Computed values

Crystal, Space group, System, Theory, N_unpaired (q = 0), N_unpaired (q = -1)
magnesium aluminum oxide spinel, "Fd-3m, cubic", Sr dopant on an Al site, r²SCAN, 1, 0.0